Relaxed structures from a DFT study of the etch step (*O)3SiF + HF(g) + HF(g) → (*O)2SiF2 + *OH + HF(g) (HF breaking the Si-O back bond, with a second HF as the proton's relay) on α-cristobalite SiO2(101) with 4.9 NH2 per nm²

They can include metastable forms, forms that only their symmetry keeps from distorting, and reference structures, such as a clean host or a free molecule. Many lattices were held, and may come from another functional. Learned potentials proposed many of the starting structures, and made any amorphous part.

A slab (3 F, 24 H, 7 N, 56 O and 32 Si atoms), relaxed in r2SCAN+rVV10 with the first 40 atoms held:
122
Lattice="12.8567 0 0 -2.0524 12.6918 0 0 0 25" pbc="T T F"
H 7.08 2.814 6
H 3.353 5.987 6
H -0.375 9.16 6
H 8.755 12.333 6
H 1.73 0.184 6.474
H 10.859 3.357 6.474
H 7.132 6.53 6.474
H 3.405 9.703 6.474
O 5.86 1.102 7.332
O 2.133 4.275 7.332
O 11.262 7.448 7.332
O 7.535 10.621 7.332
Si 6.589 2.542 7.355
Si 2.862 5.715 7.355
Si -0.866 8.888 7.355
Si 8.264 12.061 7.355
Si 2.254 0.295 7.843
O 9.267 0.518 7.774
Si 11.383 3.467 7.843
O 5.539 3.691 7.774
Si 7.656 6.64 7.843
O 1.812 6.864 7.774
Si 3.929 9.813 7.843
O 10.941 10.037 7.774
O 0 2.816 7.898
O 9.129 5.989 7.898
O 5.402 9.162 7.898
O 1.675 12.335 7.898
Si 5.232 0.017 8.345
O 2.383 1.84 8.29
Si 1.505 3.19 8.345
O 11.512 5.013 8.29
Si 10.634 6.363 8.345
O 7.785 8.186 8.29
Si 6.907 9.536 8.345
O 4.058 11.358 8.29
O 7.806 2.577 8.414
O 4.078 5.75 8.414
O 0.351 8.923 8.414
O 9.481 12.096 8.414
Si 9.104 1.723 8.842
O 10.41 2.672 8.871
Si 5.376 4.892 8.851
O 6.68 5.848 8.866
Si 1.648 8.066 8.853
O 2.956 9.018 8.866
Si 10.779 11.237 8.853
O -0.773 12.191 8.867
O 5.28 0.648 9.829
O 1.54 3.816 9.829
O 10.674 7.006 9.821
O 6.938 10.163 9.832
O 8.894 1.153 10.346
O 5.18 4.311 10.344
O 1.441 7.503 10.352
O 10.559 10.674 10.351
Si 4.638 0.43 11.291
O 0.13 2.184 11.332
Si 0.932 3.593 11.305
O 9.265 5.374 11.309
Si 10.068 6.779 11.294
Si 6.37 9.924 11.316
O 1.825 11.699 11.315
O 5.548 8.537 11.367
O 3.64 1.643 11.623
O -0.082 4.806 11.63
O 9.054 7.988 11.636
O 5.37 11.155 11.673
Si 9.495 1.383 11.824
Si 5.742 4.479 11.853
Si 2.007 7.674 11.86
O -0.235 10.198 11.934
Si -1.707 10.844 11.851
O 10.926 0.678 11.989
O 7.22 3.836 11.98
O 3.482 7.026 11.968
O 9.606 2.923 12.272
O 5.86 6.039 12.27
O 2.126 9.227 12.303
O -1.609 12.4 12.286
O 5.846 0.456 12.387
Si 12.459 1.086 12.398
O 2.12 3.606 12.399
Si 8.728 4.292 12.387
O 11.259 6.787 12.383
Si 5.001 7.404 12.393
O 7.561 9.968 12.398
Si 1.273 10.608 12.389
Si 5.114 12.319 12.737
Si 3.432 2.745 12.814
Si -0.287 5.922 12.797
Si 8.871 9.097 12.81
O 8.428 0.666 12.87
O 4.745 3.703 12.859
O 1.016 6.887 12.87
O 10.171 10.06 12.878
N 8.94 4.947 13.94
N 1.451 11.274 13.925
N -0.203 1.734 13.955
N 5.22 7.997 13.98
H 8.184 1.576 14.118
H -0.395 2.723 14.102
H 8.785 5.945 14.071
H 1.318 12.265 14.099
H 4.854 8.917 14.194
F 4.98 11.702 14.186
N 3.201 2.004 14.312
N -0.542 5.175 14.304
N 8.621 8.35 14.318
H 11.343 5.086 14.587
H 7.649 8.26 14.597
H 2.254 1.921 14.656
H 8.579 4.42 14.724
H 5.004 7.364 14.74
H 12.369 1.191 14.758
H 1.404 10.726 14.768
F 7.981 2.157 14.866
H 3.904 2.061 15.037
H 0.057 5.405 15.082
H 9.204 8.618 15.097
H 6.501 2.067 15.562
F 5.678 2.061 16.018

A slab (3 F, 24 H, 7 N, 56 O and 32 Si atoms), relaxed in r2SCAN+rVV10 with the first 40 atoms held:
122
Lattice="12.8567 0 0 -2.0524 12.6918 0 0 0 25" pbc="T T F"
H 7.08 2.814 6
H 3.353 5.987 6
H -0.375 9.16 6
H 8.755 12.333 6
H 1.73 0.184 6.474
H 10.859 3.357 6.474
H 7.132 6.53 6.474
H 3.405 9.703 6.474
O 5.86 1.102 7.332
O 2.133 4.275 7.332
O 11.262 7.448 7.332
O 7.535 10.621 7.332
Si 6.589 2.542 7.355
Si 2.862 5.715 7.355
Si -0.866 8.888 7.355
Si 8.264 12.061 7.355
Si 2.254 0.295 7.843
O 9.267 0.518 7.774
Si 11.383 3.467 7.843
O 5.539 3.691 7.774
Si 7.656 6.64 7.843
O 1.812 6.864 7.774
Si 3.929 9.813 7.843
O 10.941 10.037 7.774
O 0 2.816 7.898
O 9.129 5.989 7.898
O 5.402 9.162 7.898
O 1.675 12.335 7.898
Si 5.232 0.017 8.345
O 2.383 1.84 8.29
Si 1.505 3.19 8.345
O 11.512 5.013 8.29
Si 10.634 6.363 8.345
O 7.785 8.186 8.29
Si 6.907 9.536 8.345
O 4.058 11.358 8.29
O 7.806 2.577 8.414
O 4.078 5.75 8.414
O 0.351 8.923 8.414
O 9.481 12.096 8.414
Si 9.106 1.725 8.833
Si 5.377 4.894 8.847
O 10.41 2.675 8.87
O 6.681 5.848 8.866
Si 1.647 8.064 8.853
O 2.955 9.016 8.865
Si 10.773 11.236 8.853
O -0.774 12.187 8.868
O 5.28 0.635 9.843
O 1.532 3.809 9.83
O 10.706 7.009 9.816
O 6.96 10.147 9.841
O 8.907 1.148 10.33
O 5.188 4.307 10.338
O 1.438 7.477 10.342
O 10.502 10.684 10.347
Si 4.66 0.392 11.318
O 0.143 2.135 11.322
Si 0.929 3.555 11.301
O 9.308 5.353 11.279
Si 10.113 6.755 11.287
O 1.875 11.646 11.305
O 5.525 8.649 11.443
Si 6.447 9.977 11.358
O -0.109 4.739 11.649
O 9.086 7.939 11.647
O 3.656 1.607 11.668
Si 9.498 1.393 11.795
Si 5.757 4.513 11.837
Si 2.015 7.643 11.847
O -0.236 10.206 11.792
Si -1.716 10.817 11.828
O 5.684 11.346 11.753
O 3.508 7.035 11.93
O 10.912 0.664 12.004
O 7.232 3.86 11.98
O 5.887 6.083 12.218
O 9.629 2.931 12.254
O 2.082 9.186 12.3
O -1.628 12.361 12.314
Si 12.455 1.056 12.4
O 2.129 3.585 12.379
Si 8.75 4.299 12.365
O 11.297 6.76 12.382
Si 5.009 7.44 12.395
O 7.643 9.909 12.434
Si 1.24 10.566 12.356
O 5.828 0.415 12.455
Si 3.458 2.759 12.805
O 4.754 3.74 12.847
Si -0.264 5.876 12.802
Si 8.936 9.032 12.835
O 8.361 0.781 12.858
O 1.06 6.805 12.855
O 10.241 9.987 12.888
Si 4.885 12.053 12.965
F 4.019 10.738 13.409
H 8.199 1.43 13.569
N 8.965 4.941 13.927
N -0.182 1.715 13.952
N 5.197 7.952 14.013
N 1.151 11.142 13.951
H -0.378 2.701 14.108
H 8.823 5.941 14.061
H 0.801 12.086 14.083
H 4.772 8.846 14.232
N 3.227 2.092 14.347
N -0.519 5.148 14.322
N 8.693 8.272 14.34
H 1.993 11.027 14.498
H 11.362 5.056 14.588
H 7.724 8.212 14.636
F 5.216 12.316 14.563
H 2.27 1.995 14.663
H 8.574 4.425 14.705
H 4.968 7.28 14.735
H 12.424 1.164 14.761
H 3.863 2.302 15.099
H 0.048 5.446 15.101
H 9.298 8.518 15.11
H 7.376 1.12 15.198
F 7.62 2.034 15.154

A slab (3 F, 24 H, 7 N, 56 O and 32 Si atoms), relaxed in r2SCAN+rVV10 with the first 40 atoms held:
122
Lattice="12.8567 0 0 -2.0524 12.6918 0 0 0 25" pbc="T T F"
H 7.08 2.814 6
H 3.353 5.987 6
H -0.375 9.16 6
H 8.755 12.333 6
H 1.73 0.184 6.474
H 10.859 3.357 6.474
H 7.132 6.53 6.474
H 3.405 9.703 6.474
O 5.86 1.102 7.332
O 2.133 4.275 7.332
O 11.262 7.448 7.332
O 7.535 10.621 7.332
Si 6.589 2.542 7.355
Si 2.862 5.715 7.355
Si -0.866 8.888 7.355
Si 8.264 12.061 7.355
Si 2.254 0.295 7.843
O 9.267 0.518 7.774
Si 11.383 3.467 7.843
O 5.539 3.691 7.774
Si 7.656 6.64 7.843
O 1.812 6.864 7.774
Si 3.929 9.813 7.843
O 10.941 10.037 7.774
O 0 2.816 7.898
O 9.129 5.989 7.898
O 5.402 9.162 7.898
O 1.675 12.335 7.898
Si 5.232 0.017 8.345
O 2.383 1.84 8.29
Si 1.505 3.19 8.345
O 11.512 5.013 8.29
Si 10.634 6.363 8.345
O 7.785 8.186 8.29
Si 6.907 9.536 8.345
O 4.058 11.358 8.29
O 7.806 2.577 8.414
O 4.078 5.75 8.414
O 0.351 8.923 8.414
O 9.481 12.096 8.414
Si 9.106 1.725 8.833
Si 5.377 4.894 8.847
O 10.41 2.674 8.869
O 6.681 5.848 8.866
Si 1.647 8.063 8.853
O 2.954 9.017 8.866
Si 10.773 11.236 8.853
O -0.774 12.187 8.868
O 5.279 0.634 9.844
O 1.534 3.809 9.83
O 10.709 7.011 9.815
O 6.959 10.147 9.842
O 8.905 1.148 10.329
O 5.188 4.31 10.339
O 1.437 7.474 10.342
O 10.5 10.685 10.347
Si 4.663 0.392 11.32
O 0.15 2.132 11.322
Si 0.932 3.553 11.301
O 9.31 5.352 11.273
Si 10.116 6.754 11.285
O 1.883 11.643 11.312
O 5.524 8.648 11.444
Si 6.447 9.975 11.36
O -0.109 4.735 11.649
O 9.088 7.936 11.646
O 3.657 1.606 11.67
Si 9.499 1.393 11.793
Si 5.758 4.514 11.839
Si 2.015 7.639 11.846
O -0.235 10.211 11.789
Si -1.716 10.818 11.828
O 5.687 11.344 11.756
O 3.508 7.031 11.93
O 10.912 0.662 11.996
O 7.234 3.861 11.979
O 5.888 6.083 12.224
O 9.631 2.931 12.251
O 2.083 9.183 12.297
O -1.631 12.36 12.318
Si 12.452 1.056 12.399
O 2.131 3.585 12.38
Si 8.752 4.3 12.361
O 11.299 6.758 12.381
Si 5.008 7.439 12.397
O 7.643 9.903 12.435
Si 1.241 10.562 12.357
O 5.832 0.419 12.456
Si 3.46 2.758 12.808
O 4.757 3.739 12.847
Si -0.264 5.872 12.801
Si 8.937 9.029 12.834
O 8.363 0.784 12.858
O 1.061 6.8 12.854
O 10.242 9.983 12.886
Si 4.887 12.054 12.966
F 4.012 10.744 13.409
H 8.192 1.439 13.561
N -0.199 1.721 13.95
N 8.97 4.944 13.921
N 5.192 7.952 14.015
N 1.142 11.128 13.955
H -0.372 2.715 14.092
H 8.828 5.945 14.055
H 0.737 12.048 14.091
H 4.762 8.844 14.236
N 3.229 2.095 14.35
N -0.519 5.14 14.32
N 8.699 8.269 14.341
H 1.997 11.064 14.49
H 11.361 5.05 14.583
H 7.731 8.213 14.644
F 5.225 12.312 14.563
H 2.273 1.991 14.667
H 8.581 4.43 14.701
H 4.97 7.279 14.736
H 12.365 1.188 14.756
F 7.606 2.036 15.149
H 3.869 2.296 15.101
H 0.042 5.448 15.101
H 9.311 8.506 15.107
H 7.379 1.118 15.196

A slab (3 F, 24 H, 7 N, 56 O and 32 Si atoms), relaxed in r2SCAN+rVV10 with the first 40 atoms held:
122
Lattice="12.8567 0 0 -2.0524 12.6918 0 0 0 25" pbc="T T F"
H 7.08 2.814 6
H 3.353 5.987 6
H -0.375 9.16 6
H 8.755 12.333 6
H 1.73 0.184 6.474
H 10.859 3.357 6.474
H 7.132 6.53 6.474
H 3.405 9.703 6.474
O 5.86 1.102 7.332
O 2.133 4.275 7.332
O 11.262 7.448 7.332
O 7.535 10.621 7.332
Si 6.589 2.542 7.355
Si 2.862 5.715 7.355
Si -0.866 8.888 7.355
Si 8.264 12.061 7.355
Si 2.254 0.295 7.843
O 9.267 0.518 7.774
Si 11.383 3.467 7.843
O 5.539 3.691 7.774
Si 7.656 6.64 7.843
O 1.812 6.864 7.774
Si 3.929 9.813 7.843
O 10.941 10.037 7.774
O 0 2.816 7.898
O 9.129 5.989 7.898
O 5.402 9.162 7.898
O 1.675 12.335 7.898
Si 5.232 0.017 8.345
O 2.383 1.84 8.29
Si 1.505 3.19 8.345
O 11.512 5.013 8.29
Si 10.634 6.363 8.345
O 7.785 8.186 8.29
Si 6.907 9.536 8.345
O 4.058 11.358 8.29
O 7.806 2.577 8.414
O 4.078 5.75 8.414
O 0.351 8.923 8.414
O 9.481 12.096 8.414
Si 9.109 1.724 8.831
Si 5.377 4.893 8.847
O 10.41 2.675 8.86
O 6.678 5.851 8.864
Si 1.646 8.061 8.853
O 2.953 9.018 8.868
Si 10.771 11.238 8.852
O -0.77 12.181 8.869
O 1.555 3.823 9.82
O 10.723 7.029 9.805
O 6.922 10.146 9.848
O 5.268 0.596 9.87
O 8.945 1.142 10.328
O 5.201 4.29 10.335
O 1.441 7.45 10.333
O 10.467 10.722 10.352
Si 4.64 0.347 11.342
O 0.183 2.17 11.337
Si 0.959 3.59 11.295
O 9.103 5.589 11.262
Si 10.086 6.87 11.27
Si 6.392 9.903 11.348
O 5.57 8.514 11.412
O 1.865 11.6 11.352
O -0.087 4.771 11.616
O 9.179 8.156 11.581
O 3.659 1.562 11.719
Si 9.571 1.568 11.751
Si 5.788 4.447 11.834
Si 1.996 7.615 11.845
O -0.309 10.202 11.787
Si 11.094 10.881 11.833
O 5.427 11.143 11.762
O 9.81 3.157 11.887
O 7.28 3.808 11.946
O 3.49 7.01 11.951
O 10.917 0.762 12.082
Si 8.792 4.37 12.265
O 5.883 6.004 12.263
O 2.038 9.166 12.267
O -1.611 12.423 12.299
Si 12.477 1.122 12.434
O 2.175 3.624 12.357
O 11.257 6.75 12.373
Si 5.008 7.36 12.407
O 7.567 9.956 12.443
Si 1.165 10.521 12.366
O 5.816 0.309 12.509
H 7.578 1.631 12.669
Si 3.455 2.75 12.831
O 4.819 3.637 12.839
Si -0.295 5.876 12.79
Si 8.906 9.14 12.837
O 8.423 1.198 12.873
O 1.026 6.811 12.859
O 10.167 10.15 12.941
Si 4.657 11.753 13.014
F 3.71 10.62 13.615
N 9.059 4.858 13.865
N -0.145 1.778 13.987
N 5.2 7.885 14.02
N 0.975 11.057 13.961
H -0.264 2.787 14.086
H 8.791 5.8 14.134
H 0.253 11.738 14.149
N -0.532 5.115 14.292
N 8.663 8.308 14.296
H 4.687 8.713 14.297
F 5.491 12.058 14.313
H 8.8 1.645 14.391
N 3.131 2.231 14.401
H 2.182 1.933 14.598
H 8.917 4.184 14.609
H 11.352 4.986 14.556
H 7.704 8.258 14.623
H 1.763 11.171 14.576
H 5.09 7.173 14.731
H 12.249 1.319 14.761
H 3.818 1.76 14.967
H 0.037 5.392 15.078
H 9.315 8.428 15.056
F 9.062 2.096 15.191

A slab (3 F, 24 H, 7 N, 56 O and 32 Si atoms), relaxed in r2SCAN+rVV10 with the first 40 atoms held:
122
Lattice="12.8567 0 0 -2.0524 12.6918 0 0 0 25" pbc="T T F"
H 7.08 2.814 6
H 3.353 5.987 6
H -0.375 9.16 6
H 8.755 12.333 6
H 1.73 0.184 6.474
H 10.859 3.357 6.474
H 7.132 6.53 6.474
H 3.405 9.703 6.474
O 5.86 1.102 7.332
O 2.133 4.275 7.332
O 11.262 7.448 7.332
O 7.535 10.621 7.332
Si 6.589 2.542 7.355
Si 2.862 5.715 7.355
Si -0.866 8.888 7.355
Si 8.264 12.061 7.355
Si 2.254 0.295 7.843
O 9.267 0.518 7.774
Si 11.383 3.467 7.843
O 5.539 3.691 7.774
Si 7.656 6.64 7.843
O 1.812 6.864 7.774
Si 3.929 9.813 7.843
O 10.941 10.037 7.774
O 0 2.816 7.898
O 9.129 5.989 7.898
O 5.402 9.162 7.898
O 1.675 12.335 7.898
Si 5.232 0.017 8.345
O 2.383 1.84 8.29
Si 1.505 3.19 8.345
O 11.512 5.013 8.29
Si 10.634 6.363 8.345
O 7.785 8.186 8.29
Si 6.907 9.536 8.345
O 4.058 11.358 8.29
O 7.806 2.577 8.414
O 4.078 5.75 8.414
O 0.351 8.923 8.414
O 9.481 12.096 8.414
Si 9.105 1.722 8.846
Si 10.774 11.239 8.847
O 10.41 2.673 8.866
Si 5.376 4.892 8.854
O 6.68 5.847 8.866
Si 1.649 8.066 8.854
O 2.955 9.02 8.868
O -0.769 12.184 8.87
O 5.304 0.624 9.837
O 1.553 3.81 9.834
O 10.675 7.001 9.823
O 6.933 10.162 9.831
O 8.899 1.148 10.34
O 5.171 4.319 10.349
O 10.518 10.677 10.34
O 1.44 7.523 10.362
Si 4.685 0.409 11.304
O 0.177 2.147 11.326
Si 0.955 3.567 11.311
O 9.276 5.348 11.308
Si 10.071 6.756 11.295
Si 6.357 9.91 11.312
O 1.87 11.67 11.348
O 5.57 8.501 11.352
O 3.67 1.614 11.608
O -0.067 4.77 11.647
O 9.055 7.961 11.643
O 5.329 11.108 11.677
Si 9.488 1.342 11.835
Si 11.103 10.831 11.835
Si 5.738 4.468 11.86
Si 2.003 7.668 11.874
O -0.276 10.17 11.874
O 10.946 0.665 11.952
O 7.218 3.831 11.963
O 3.481 7.042 11.975
O 9.608 2.892 12.266
O 5.84 6.021 12.31
O 2.09 9.226 12.346
Si 1.212 10.581 12.337
O -1.609 12.371 12.308
O 5.857 0.413 12.426
Si 12.46 1.071 12.392
O 2.138 3.57 12.414
Si 8.734 4.255 12.375
O 11.269 6.761 12.379
Si 5.006 7.404 12.407
O 7.556 9.951 12.389
O 8.475 0.577 12.841
Si 3.45 2.7 12.811
Si -0.284 5.894 12.803
Si 8.851 9.07 12.813
Si 5.155 12.29 12.759
O 4.752 3.668 12.861
O 1.016 6.865 12.872
O 10.161 10.03 12.879
N -0.22 1.731 13.949
N 8.94 4.907 13.935
N 1.158 11.281 13.94
H 1.132 12.31 13.933
N 5.214 8.03 13.98
H -0.376 2.73 14.067
H 8.743 5.897 14.069
H 4.871 8.965 14.175
F 5.001 11.62 14.181
N 3.187 1.903 14.278
N -0.541 5.158 14.315
N 8.592 8.326 14.319
H 0.324 10.988 14.445
H 11.343 5.065 14.59
H 7.619 8.268 14.604
H 12.252 1.227 14.736
H 2.257 1.931 14.673
H 8.59 4.377 14.722
H 4.97 7.424 14.753
H 2.184 10.959 14.933
H 3.915 1.719 14.958
H 0.048 5.404 15.096
H 9.188 8.563 15.097
F 2.827 10.826 15.725
F 5.257 0.588 16.047
H 3.159 12.328 15.973

A slab (3 F, 24 H, 7 N, 56 O and 32 Si atoms), relaxed in r2SCAN+rVV10 with the first 40 atoms held:
122
Lattice="12.8567 0 0 -2.0524 12.6918 0 0 0 25" pbc="T T F"
H 7.08 2.814 6
H 3.353 5.987 6
H -0.375 9.16 6
H 8.755 12.333 6
H 1.73 0.184 6.474
H 10.859 3.357 6.474
H 7.132 6.53 6.474
H 3.405 9.703 6.474
O 5.86 1.102 7.332
O 2.133 4.275 7.332
O 11.262 7.448 7.332
O 7.535 10.621 7.332
Si 6.589 2.542 7.355
Si 2.862 5.715 7.355
Si -0.866 8.888 7.355
Si 8.264 12.061 7.355
Si 2.254 0.295 7.843
O 9.267 0.518 7.774
Si 11.383 3.467 7.843
O 5.539 3.691 7.774
Si 7.656 6.64 7.843
O 1.812 6.864 7.774
Si 3.929 9.813 7.843
O 10.941 10.037 7.774
O 0 2.816 7.898
O 9.129 5.989 7.898
O 5.402 9.162 7.898
O 1.675 12.335 7.898
Si 5.232 0.017 8.345
O 2.383 1.84 8.29
Si 1.505 3.19 8.345
O 11.512 5.013 8.29
Si 10.634 6.363 8.345
O 7.785 8.186 8.29
Si 6.907 9.536 8.345
O 4.058 11.358 8.29
O 7.806 2.577 8.414
O 4.078 5.75 8.414
O 0.351 8.923 8.414
O 9.481 12.096 8.414
Si 9.104 1.723 8.842
O 10.411 2.67 8.871
Si 5.375 4.892 8.853
O 6.679 5.848 8.866
Si 1.649 8.066 8.853
O 2.955 9.02 8.867
Si 10.779 11.237 8.853
O -0.772 12.191 8.867
O 5.278 0.652 9.828
O 1.548 3.829 9.821
O 10.679 7.005 9.821
O 6.934 10.167 9.831
O 8.896 1.154 10.349
O 5.172 4.314 10.348
O 10.563 10.67 10.35
O 1.443 7.499 10.35
Si 4.671 0.423 11.301
O 0.194 2.165 11.328
Si 0.954 3.595 11.298
O 9.262 5.356 11.279
Si 10.072 6.758 11.293
Si 6.373 9.911 11.316
O 1.877 11.684 11.341
O 5.564 8.517 11.355
O -0.083 4.783 11.632
O 9.057 7.965 11.646
O 3.65 1.615 11.654
O 5.353 11.12 11.69
Si 9.521 1.372 11.817
Si -1.694 10.829 11.847
Si 5.756 4.477 11.85
Si 2.012 7.661 11.857
O -0.216 10.191 11.916
O 10.966 0.693 11.966
O 7.231 3.834 11.951
O 3.489 7.014 11.956
O 9.608 2.905 12.29
O 5.867 6.033 12.285
O 2.134 9.211 12.309
O -1.59 12.382 12.289
O 5.903 0.479 12.371
Si 12.497 1.079 12.394
O 2.16 3.629 12.372
Si 8.738 4.283 12.378
O 11.265 6.761 12.38
Si 5.005 7.397 12.389
O 7.574 9.96 12.388
Si 1.287 10.594 12.393
Si 5.145 12.308 12.741
Si 3.451 2.751 12.808
Si -0.28 5.901 12.8
Si 8.879 9.083 12.811
O 8.52 0.572 12.869
O 4.769 3.694 12.869
O 1.021 6.87 12.863
O 10.188 10.037 12.871
N 8.946 4.94 13.913
N 1.449 11.254 13.938
N -0.158 1.725 13.954
N 5.211 8.008 13.971
H -0.339 2.717 14.095
H 8.766 5.918 14.111
H 1.323 12.248 14.101
H 4.832 8.925 14.176
F 4.991 11.708 14.196
H 9.188 0.585 14.283
N 3.194 2.016 14.318
N -0.481 5.148 14.309
N 8.619 8.352 14.324
H 2.219 1.891 14.575
H 11.432 4.929 14.606
H 7.645 8.267 14.599
H 12.333 1.2 14.737
H 9.039 4.37 14.742
H 5.005 7.381 14.738
H 1.271 10.714 14.769
F 9.661 0.668 15.124
H 3.754 2.296 15.109
H 0.095 5.426 15.088
H 9.2 8.612 15.106
H 10.005 2.15 15.564
F 10.228 3.032 15.83

A slab (3 F, 24 H, 7 N, 56 O and 32 Si atoms), relaxed in r2SCAN+rVV10 with the first 40 atoms held:
122
Lattice="12.8567 0 0 -2.0524 12.6918 0 0 0 25" pbc="T T F"
H 7.08 2.814 6
H 3.353 5.987 6
H -0.375 9.16 6
H 8.755 12.333 6
H 1.73 0.184 6.474
H 10.859 3.357 6.474
H 7.132 6.53 6.474
H 3.405 9.703 6.474
O 5.86 1.102 7.332
O 2.133 4.275 7.332
O 11.262 7.448 7.332
O 7.535 10.621 7.332
Si 6.589 2.542 7.355
Si 2.862 5.715 7.355
Si -0.866 8.888 7.355
Si 8.264 12.061 7.355
Si 2.254 0.295 7.843
O 9.267 0.518 7.774
Si 11.383 3.467 7.843
O 5.539 3.691 7.774
Si 7.656 6.64 7.843
O 1.812 6.864 7.774
Si 3.929 9.813 7.843
O 10.941 10.037 7.774
O 0 2.816 7.898
O 9.129 5.989 7.898
O 5.402 9.162 7.898
O 1.675 12.335 7.898
Si 5.232 0.017 8.345
O 2.383 1.84 8.29
Si 1.505 3.19 8.345
O 11.512 5.013 8.29
Si 10.634 6.363 8.345
O 7.785 8.186 8.29
Si 6.907 9.536 8.345
O 4.058 11.358 8.29
O 7.806 2.577 8.414
O 4.078 5.75 8.414
O 0.351 8.923 8.414
O 9.481 12.096 8.414
Si 9.104 1.723 8.842
O 10.41 2.672 8.869
Si 5.377 4.893 8.851
O 6.68 5.85 8.865
Si 1.648 8.066 8.853
O 2.956 9.019 8.867
Si 10.778 11.237 8.854
O -0.773 12.191 8.867
O 5.278 0.649 9.829
O 1.543 3.816 9.829
O 10.676 7.009 9.819
O 6.936 10.163 9.832
O 8.894 1.151 10.346
O 5.185 4.31 10.343
O 1.44 7.502 10.351
O 10.56 10.673 10.351
Si 4.64 0.43 11.292
O 0.137 2.179 11.328
Si 0.934 3.591 11.304
O 9.261 5.377 11.304
Si 10.068 6.78 11.291
Si 6.37 9.928 11.318
O 1.834 11.695 11.318
O 5.544 8.544 11.373
O 3.633 1.636 11.627
O -0.082 4.802 11.628
O 9.055 7.989 11.634
O 5.374 11.162 11.675
Si 9.497 1.386 11.822
Si 5.743 4.483 11.852
Si 2.007 7.673 11.859
O -0.233 10.198 11.932
Si -1.706 10.842 11.852
O 10.927 0.679 11.986
O 7.221 3.84 11.988
O 3.482 7.025 11.962
O 9.61 2.927 12.263
O 5.862 6.044 12.267
O 2.124 9.225 12.302
O -1.61 12.397 12.287
O 5.851 0.463 12.384
Si 12.46 1.085 12.396
O 2.12 3.603 12.4
Si 8.732 4.295 12.385
O 11.262 6.785 12.377
Si 4.999 7.406 12.395
O 7.563 9.97 12.398
Si 1.274 10.608 12.391
Si 5.118 12.326 12.738
Si 3.435 2.744 12.813
Si -0.287 5.918 12.795
Si 8.871 9.095 12.81
O 8.432 0.672 12.871
O 4.741 3.708 12.851
O 1.016 6.882 12.868
O 10.173 10.055 12.879
N 8.96 4.945 13.938
N 1.454 11.276 13.927
N -0.201 1.74 13.95
N 5.214 7.992 13.985
H -0.373 2.734 14.089
H 8.785 5.938 14.079
H 1.333 12.27 14.096
H 8.244 1.552 14.156
H 4.842 8.909 14.203
F 4.981 11.713 14.189
N 3.229 1.998 14.316
N -0.545 5.17 14.301
N 8.618 8.343 14.316
H 11.337 5.073 14.57
H 7.644 8.252 14.591
H 2.281 1.912 14.662
H 8.63 4.405 14.727
H 4.999 7.354 14.741
H 12.35 1.211 14.755
H 1.356 10.733 14.769
F 8.092 2.119 14.925
H 3.911 2.167 15.045
H 0.036 5.423 15.086
H 9.197 8.606 15.098
H 6.569 2.38 15.482
F 5.745 2.61 15.874

A slab (3 F, 24 H, 7 N, 56 O and 32 Si atoms), relaxed in r2SCAN+rVV10 with the first 40 atoms held:
122
Lattice="12.8567 0 0 -2.0524 12.6918 0 0 0 25" pbc="T T F"
H 7.08 2.814 6
H 3.353 5.987 6
H -0.375 9.16 6
H 8.755 12.333 6
H 1.73 0.184 6.474
H 10.859 3.357 6.474
H 7.132 6.53 6.474
H 3.405 9.703 6.474
O 5.86 1.102 7.332
O 2.133 4.275 7.332
O 11.262 7.448 7.332
O 7.535 10.621 7.332
Si 6.589 2.542 7.355
Si 2.862 5.715 7.355
Si -0.866 8.888 7.355
Si 8.264 12.061 7.355
Si 2.254 0.295 7.843
O 9.267 0.518 7.774
Si 11.383 3.467 7.843
O 5.539 3.691 7.774
Si 7.656 6.64 7.843
O 1.812 6.864 7.774
Si 3.929 9.813 7.843
O 10.941 10.037 7.774
O 0 2.816 7.898
O 9.129 5.989 7.898
O 5.402 9.162 7.898
O 1.675 12.335 7.898
Si 5.232 0.017 8.345
O 2.383 1.84 8.29
Si 1.505 3.19 8.345
O 11.512 5.013 8.29
Si 10.634 6.363 8.345
O 7.785 8.186 8.29
Si 6.907 9.536 8.345
O 4.058 11.358 8.29
O 7.806 2.577 8.414
O 4.078 5.75 8.414
O 0.351 8.923 8.414
O 9.481 12.096 8.414
Si 9.105 1.723 8.845
O 10.41 2.674 8.868
Si 5.376 4.891 8.853
O 6.68 5.848 8.867
Si 1.648 8.065 8.853
O 2.955 9.019 8.868
Si 10.779 11.238 8.852
O -0.772 12.191 8.867
O 5.278 0.648 9.828
O 1.548 3.826 9.824
O 10.674 7.001 9.823
O 6.913 10.166 9.836
O 8.906 1.146 10.342
O 5.175 4.308 10.346
O 1.438 7.503 10.353
O 10.569 10.672 10.35
Si 4.648 0.415 11.289
O 0.177 2.164 11.32
Si 0.946 3.588 11.298
O 9.287 5.348 11.317
Si 10.073 6.76 11.297
O 5.575 8.481 11.35
Si 6.359 9.89 11.321
O 1.859 11.672 11.321
O 3.626 1.606 11.631
O -0.082 4.784 11.637
O 9.056 7.965 11.643
O 5.311 11.065 11.737
Si 9.505 1.347 11.832
Si 5.755 4.45 11.853
Si 2.01 7.657 11.859
O -0.225 10.187 11.941
Si -1.699 10.835 11.85
O 10.959 0.671 11.962
O 7.232 3.814 11.952
O 3.485 7.006 11.953
O 9.616 2.891 12.271
O 5.859 6.004 12.298
O 2.132 9.206 12.32
O -1.586 12.387 12.296
O 5.866 0.462 12.372
Si 12.48 1.076 12.385
O 2.142 3.612 12.386
Si 8.739 4.256 12.385
O 11.271 6.779 12.38
Si 5.005 7.371 12.387
O 7.56 9.948 12.391
Si 1.285 10.59 12.39
Si 5.141 12.323 12.709
O 8.487 0.562 12.831
Si 3.437 2.729 12.802
Si -0.285 5.905 12.799
Si 8.874 9.084 12.808
O 4.763 3.658 12.856
O 1.025 6.862 12.871
O 10.176 10.046 12.87
N -0.181 1.737 13.943
N 8.932 4.902 13.945
N 1.473 11.27 13.932
N 5.205 7.98 13.972
H -0.382 2.728 14.069
H 8.772 5.9 14.065
H 1.257 12.254 14.074
H 4.781 8.874 14.187
F 4.906 11.763 14.208
N 3.17 1.983 14.301
N -0.547 5.159 14.306
N 8.627 8.353 14.322
H 2.207 1.92 14.61
H 11.335 5.052 14.571
H 7.66 8.261 14.614
H 12.328 1.212 14.733
H 8.5 4.386 14.703
H 5.026 7.332 14.729
H 1.251 10.731 14.756
H 3.825 2.079 15.061
H 0.029 5.413 15.095
H 9.23 8.588 15.095
H 6.126 0.055 15.21
F 7.076 2.997 15.473
H 6.652 2.164 15.566
F 5.825 0.747 15.782
